Calculated properties

According to r2SCAN+rVV10, a-Si0.548N0.452:H (38 at.% H, 1.779 g/cc) (remark: a learned potential made the glass) has an elastic modulus (E) of 48.466 GPa, an average bond length of 1.783 Å, a ΔEf of -0.525 eV/atom and a calculated pressure of -0.816 GPa. At the r2SCAN+rVV10 level, amorphous Zr41Ti25La23Sr11 oxide (remark: a learned potential made the glass) shows a density of 5.14 g/cm³.